Computed values

AM05 gives a neutral Nb vacancy (site 1 of 2) in Nb2TiSiC4 (P3m1) (32-atom cell, from the pure elements) (remark: doubtful: it includes the strain energy of another functional's geometry) an energy of formation of 4.16 eV.
GGA-PBEsol gives a neutral P-on-Al antisite defect (P_Al) in trigonal Ga3AlP2Sb2 (P3m1) (32-atom supercell, referenced to the pure elements) an energy of formation of 1.54 eV.
HSE gives a neutral Pt vacancy (next to 2 Ni and 10 Pt) in Pt7Ni5 (P2/m) (24-atom cell, Pt-rich) (remark: doubtful: it includes the strain energy of another functional's geometry) an energy of formation of 1.21 eV.
HSE predicts that a neutral N interstitial in PdZn3 (C2/m) (32-atom cell, Pd-rich) (remark: doubtful: it includes the strain energy of another functional's geometry) has an energy of formation of 2.27 eV.